Calculated properties

Within r2SCAN, tetragonal Ag₈Cd (I4/mmm) is found to have a V/N of 17.5 Å3/atom. Within r2SCAN, the (310) surface of La4Te3 (I-43d) is found to have a surface energy per unit area of 0.73 J/m^2. Within r2SCAN+rVV10, chalcopyrite AgAlTe₂ is found to have a lattice contribution to the thermal conductivity along a at 300 K (Boltzmann transport, r2SCAN functional) of 1.58 W/(m K), a b-axis lattice thermal conductivity at 300 K from the Boltzmann transport equation with r2SCAN of 1.58 W/(m K), a κ_L,c(300 K) from DFT (r2SCAN) + phonon BTE of 1.44 W/(m K), a phonon mean free path at 50% cumulative lattice thermal conductivity at 300 K (BTE, r2SCAN) of 50.0 nm, a direction-averaged phonon thermal conductivity of the isotopically pure crystal at 300 K from the Boltzmann transport equation with r2SCAN of 1.54 W/(m K) and a r2SCAN BTE 4ph share of heat-carrying phonon scattering at T = 300 K of 25.8 %. monoclinic Zn₂MnPd₂O₈ (C2/m) was studied in r2SCAN, where its lowest optical phonon frequency at Γ equals 124 cm-1. Within r2SCAN, tetragonal HfGeO₄ (I4₁/amd) is found to have a rigidity modulus of 95.5 GPa and a modulus of elasticity in tension of 251 GPa. HgIn2O4 (Fd-3m) was studied in r2SCAN, where its hole effective mass in the heaviest direction equals 3.99 m_e, its energy separation between the highest and second-highest valence bands at the VBM k-point equals 0.22 eV, its minimum VB1–VB2 splitting over states near the VBM equals 0.00 eV and its abs(E_v↑ − E_v↓) equals 0.00 eV. B2 RuSi was studied in r2SCAN, with independent particles, where its film extinction coefficient at 193 nm equals 1.30, its n_film(193 nm) equals 2.67 and its layer thickness d (OD = 3, λ = 193 nm) equals 79 nm. dolomite-type SrSn(BO₃)₂ was studied in Kwant, on bands from HSE06 with spin-orbit coupling (remark: or less, for an indirect gap, without phonons), where its reverse tunneling current at V_R = 0.3 V equals -6 log₁₀ of A/cm².